Calculated properties

- CsCl-type TaMo: PBEsol (remark: doubtful: it includes the strain energy of another functional's geometry) ΔH_mix from the Im-3m end members Mo and Ta -191.5 meV atom⁻¹